vdW-DF2 gives the Mn-Co-Pt-Ni compound MnCoPtNi (space group Pmmm, #47) an average DOS within approximately ±0.2 eV of the Fermi level of 1.229 states/eV per atom, a DOS spin polarization near E_F of 17.66 % and a largest local magnetic moment (spin contribution) of 2.918 μB. DFT (PBEsol) gives the Cr-Ru-Cu compound Cr2Ru3Cu (space group P4/mmm, #123) an average DOS within approximately ±0.2 eV of the Fermi level of 1.242 states/eV per atom.